compound	space group	theory	remark	result
LiTlHPO3	C2, monoclinic	r2SCAN and r2SCAN+rVV10	signs depend on the cell's orientation	Pockels coefficient r61 0.13 pm/V; Pockels coefficient r63 -0.08 pm/V
Zn3Ga2Cr12S24	I-4m2, tetragonal	r2SCAN	-	square root of the c-axis mean-square displacement (MSD) of Zn at 298 K 0.089 Å; u_rms,⊥c(Zn, 298 K) 0.088 Å; square root of the c-axis mean-square displacement (MSD) of Ga at 298 K 0.079 Å; u_rms,⊥c(Ga, 298 K) 0.079 Å; square root of the c-axis mean-square displacement (MSD) of Cr at 298 K 0.075 Å; u_rms,⊥c(Cr, 298 K) 0.074 Å